At the PBE0-D3(BJ)//ωB97X-D3(BJ) level, the reactant complex of the gas-phase reaction MoO2Br2 + Si(OH)(NH2)3 → MoO(OSi(NH2)3)(OH)Br2 (singlet; second reactant: a molecular model of a silanol on nitride; surface modeled: silicon nitride) (remark: not checked against measurements) shows a H_rel (298 K, separated reactants as zero) of -82.3 kJ mol⁻¹.

At the ωB97M-V//ωB97X-D3(BJ) level, the prereaction complex for the ligand exchange TaI5(g) + SiH3N(CH3)2(g) → Ta(N(CH3)2)I4(g) + SiH3I(g) (spin multiplicity 1) (remark: not checked against measurements) shows a H_rel (298 K, separated reactants as zero) of -57.3 kJ mol⁻¹.

According to ωB97M-V//ωB97X-D3(BJ), the prereactive complex in the gas-phase abstraction reaction of ZnCl2 with CH3 forming ZnCl and CH3Cl (doublet state) (remark: not checked against measurements) has a H_rel (298 K, separated reactants as zero) of -26.1 kJ mol⁻¹.

According to ωB97M-V//ωB97X-D3(BJ), the reactant-complex minimum on the gas-phase potential energy surface for the oxidative addition RhCl(PF3) + N2H4 → Rh(NH2)2Cl(PF3) (multiplicity = 3) (remark: not checked against measurements) has a H_rel (298 K, separated reactants as zero) of -103.0 kJ mol⁻¹.

At the PW6B95-D3(BJ)//ωB97X-D3(BJ) level, the reactant complex (RC) of the protolysis NbF5(g) + N2H4(g) → Nb(NH2NH)F4(g) + HF(g) (spin multiplicity 1) (remark: not checked against measurements) shows a H_rel (298 K, separated reactants as zero) of -119.2 kJ mol⁻¹.

According to ωB97M-V//ωB97X-D3(BJ), the reactant complex of the gas-phase abstraction Ru(cymene)(tmm) + OH → Ru(cyclo[C(CH(CH3)2)CHCHC(CH2)CHCH])(tmm) + H2O (doublet; cymene: p-cymene, tmm: trimethylenemethane) (remark: not checked against measurements) has a H_rel (298 K, separated reactants as zero) of -142.6 kJ mol⁻¹.

At the PW6B95-D3(BJ)//ωB97X-D3(BJ) level, an intermediate of the gas-phase reaction Hf(CH3O)3Cp + HOSiH2OSiH2OH → Hf(OSiH2OSiH2OH)(CH3O)2Cp + CH3OH (singlet, whose only reacting bonds are the old Hf-O and the old H-O and the new Hf-O and the new H-O, off the path; path: direct proton transfer from the second OH; second reactant: a molecular model of a pair of neighbouring silanols; surface modeled: silica) (remark: not checked against measurements) shows a H_rel (298 K, separated reactants as zero) of -98.1 kJ mol⁻¹.

According to PBE0-D3(BJ)//ωB97X-D3(BJ), the gas-phase encounter complex of Al(CH3)3 and Si(OCH3)(OSiH3)3 leading to Al(CH3O)(CH3)2 and Si(CH3)(OSiH3)3 (singlet; second reactant: a molecular model of a methoxy group; surface modeled: silica) (remark: not checked against measurements) has a H_rel (298 K, separated reactants as zero) of -75.1 kJ mol⁻¹.

According to ωB97M-V//ωB97X-D3(BJ), the entrance-channel complex of the gas-phase MoCl5 + SiF(OH)(OSiH3)2 → Mo(OSiF(OSiH3)2)Cl4 + HCl reaction (doublet; second reactant: a molecular model of a silanol beside a fluoride; surface modeled: silica) (remark: not checked against measurements) has a H_rel (298 K, separated reactants as zero) of -65.6 kJ mol⁻¹.

According to ωB97M-V//ωB97X-D3(BJ), the exit-channel complex of the gas-phase B(CH3)3 + AlH3 → BH(CH3)2 + AlH2(CH3) ligand exchange (spin multiplicity 1) (remark: not checked against measurements) has a H_rel (298 K, separated reactants as zero) of -107.1 kJ mol⁻¹.

At the PW6B95-D3(BJ)//ωB97X-D3(BJ) level, an intermediate in the gas-phase ligand-exchange reaction Ta(CH3O)5 + BH3 → TaH(CH3O)4 + BH2OCH3 (2S+1 = 1, both reactant-side and product-side bonds present) (remark: not checked against measurements) shows a H_rel (298 K, separated reactants as zero) of -145.0 kJ mol⁻¹.

According to PBE0-D3(BJ)//ωB97X-D3(BJ), the reactant complex of the gas-phase oxidative addition Rh(Me-amd)(CO) + HCl → RhH(Me-amd)Cl(CO) (singlet; Me-amd: N,N'-dimethylacetamidinate) (remark: not checked against measurements) has a H_rel (298 K, separated reactants as zero) of -67.7 kJ mol⁻¹.

According to PW6B95-D3(BJ)//ωB97X-D3(BJ), an intermediate of the gas-phase silylation Ir(EtCp)(cod) + SiH4 → Ir(SiH3)(cod) + EtCpH (singlet, whose only reacting bonds are the old Ir-C and the new Ir-Si; EtCpH: 1-ethylcyclopentadiene, cod: 1,5-cyclooctadiene) (remark: not checked against measurements) has a H_rel (298 K, separated reactants as zero) of 45.1 kJ mol⁻¹.

According to r2SCAN-D4//ωB97X-D3(BJ), the product complex of the gas-phase protolysis Mo(CH2CHCH2)Cp(CO)2 + HI → Mo(CH2CHCH2)I(CO)2 + CpH (singlet) (remark: not checked against measurements) has a H_rel (298 K, separated reactants as zero) of 19.2 kJ mol⁻¹.

At the ωB97M-V//ωB97X-D3(BJ) level, the reactant-complex minimum on the gas-phase potential energy surface for the oxidative addition RhCl(CO) + CH3CH2I → Rh(C2H5)ClI(CO) (multiplicity = 3) (remark: not checked against measurements) shows a H_rel (298 K, separated reactants as zero) of -67.6 kJ mol⁻¹.

According to ωB97M-V//ωB97X-D3(BJ), the exit-channel complex of the gas-phase Zn(C2H5)2 + AlI3 → Zn(C2H5)I + Al(C2H5)I2 ligand exchange (spin multiplicity 1) (remark: not checked against measurements) has a H_rel (298 K, separated reactants as zero) of -148.3 kJ mol⁻¹.

At the ωB97M-V//ωB97X-D3(BJ) level, the reactant-complex minimum on the gas-phase potential energy surface for the oxidative addition RuCl2(CO)2 + NH3 → RuH(NH2)Cl2(CO)2 (spin multiplicity 1) (remark: not checked against measurements) shows a H_rel (298 K, separated reactants as zero) of -156.4 kJ mol⁻¹.

At the PBE0-D3(BJ)//ωB97X-D3(BJ) level, an intermediate in the gas-phase ligand-exchange reaction Ti(CH3)Cl3 + Al(CH3)3 → Ti(CH3)2Cl2 + Al(CH3)2Cl (2S+1 = 1, both reactant-side and product-side bonds present) (remark: not checked against measurements) shows a H_rel (298 K, separated reactants as zero) of -32.5 kJ mol⁻¹.

According to PW6B95-D3(BJ)//ωB97X-D3(BJ), the reactant complex (RC) for TiF4 + (CH3)3CNH2 → Ti((CH3)3CNH)F3 + HF (protolysis, gas phase) (spin multiplicity 1) (remark: not checked against measurements) has a H_rel (298 K, separated reactants as zero) of -82.7 kJ mol⁻¹.

At the PBE0-D3(BJ)//ωB97X-D3(BJ) level, the pre-reaction adduct of MoOF4 with Si(OH)2(OSiH3)2 on the gas-phase route to MoO(OSi(OH)(OSiH3)2)F3 + HF (singlet; second reactant: a molecular model of a geminal silanol; surface modeled: silica) (remark: not checked against measurements) shows a H_rel (298 K, separated reactants as zero) of -68.9 kJ mol⁻¹.

At the PW6B95-D3(BJ)//ωB97X-D3(BJ) level, the pre-reaction complex of the gas-phase reaction Si(OCH3)3(CH2CH2CH3) + Si(OH)(CH3)(OSiH3)2 → Si(CH3)(OSiH3)2(OSi(OCH3)2(CH2CH2CH3)) + CH3OH (singlet; second reactant: a molecular model of a silanol beside a methyl; surface modeled: a low-k organosilicate) (remark: not checked against measurements) shows a H_rel (298 K, separated reactants as zero) of -50.7 kJ mol⁻¹.

At the PBE0-D3(BJ)//ωB97X-D3(BJ) level, the product complex of the gas-phase ligand exchange TiF4 + Al(CH3)3 → Ti(CH3)F3 + Al(CH3)2F (singlet) (remark: not checked against measurements) shows a H_rel (298 K, separated reactants as zero) of -120.6 kJ mol⁻¹.

At the ωB97M-V//ωB97X-D3(BJ) level, the reactant complex of the gas-phase oxidative addition Ir(MeCp) + H2O → IrH(MeCp)(OH) (triplet) (remark: not checked against measurements; strong spin-orbit coupling is left out) shows a H_rel (298 K, separated reactants as zero) of -89.4 kJ mol⁻¹.

According to r2SCAN-D4//ωB97X-D3(BJ), the reactant complex of the gas-phase abstraction HfCl4 + CH3 → HfCl3 + CH3Cl (doublet) (remark: not checked against measurements; strong spin-orbit coupling is left out) has a H_rel (298 K, separated reactants as zero) of -16.4 kJ mol⁻¹.